Computed values

compound; system; theory; remark; result
Ga vacancy near the SiO2/GaN(1-100) interface; 6.3 Å deep in GaN, measured from interface 1, 4-fold coordinated by N; r2SCAN; "one site in one model; the defect moves or rebonds away from this site; the same calculation in HSE06 missed its lab check"; (+3/0) charge transition level above the VBM of GaN 0.13 eV
F substituting for N near the Si3N4/GaN interfaces on both polar faces; 6.1 Å deep in GaN, interface 1, Ga-face (0001) GaN/Si3N4; r2SCAN; "one site in one model; the same calculation in HSE06 missed its lab check"; (+2/0) charge transition level above the VBM of GaN 2.02 eV